Calculated properties

Formula & Space group & Method & Result \\
\hline
monoclinic Cd2ZnTe3 & Cc, No. 9 & r²SCAN, on the structure from HSEsol, of the electrons alone, at long wavelengths & refractive index in r2SCAN 2.759; birefringence in r2SCAN 0.010 \\
orthorhombic InGaS3 & Cmc21, No. 36 & HSE06+D3 & net moment 0.0 μB per atom \\
orthorhombic Zn2BeO3 & Cmc21, No. 36 & r²SCAN+rVV10 & shear modulus 68 GPa; Young's modulus 181 GPa \\
hexagonal Fe3GaSn2 & P6/mmm, No. 191 & r²SCAN, quasi-harmonic to first order & mean linear thermal expansion at 300 K by r2SCAN 12.1 10⁻⁶/K; mean linear thermal expansion from 300 to 1000 K by r2SCAN 12.9 10⁻⁶/K; mean Grüneisen parameter at 300 K by r2SCAN 1.65; thermal pressure coefficient at 300 K by r2SCAN 3.77 MPa/K \\
rhombohedral Ba2CuO2Cl & R-3m, No. 166 & HSE06, of the electrons alone, at long wavelengths & birefringence 0.074; refractive index 1.797 \\
hexagonal Y3Pd2Au3 & P-62m, No. 189 & r²SCAN & net moment 0.0 μB per atom \\
trigonal SrZn2P2 & P-3m1, No. 164 & r²SCAN+rVV10 & density 4.60 g/cm³; energy above competing phases -99 meV/atom; cohesive energy 3.32 eV/atom \\
monoclinic ZrTiC & C2/m, No. 12 & r²SCAN, from the optical spectrum & plasma energy of the free electrons 3.35 eV \\